Computed values

Q: What does rev-vdW-DF2 give for Al(CH3)2Cl on the Al-terminated (110) surface of Al3Ti precovered with 6.4 I/nm² (surface cell area 1.4 nm²) (remark: the surface itself rearranges; the layer rearranges into a lower form than its reference; an adsorbed state may be short-lived)?
A: The minimum bond length from adsorbed-species chlorine to surface aluminum is 2.33 Å, the r_max(Al–C), adsorbate-internal bonds is 1.96 Å and the intra-adsorbate Al–Cl bond length is 2.37 Å.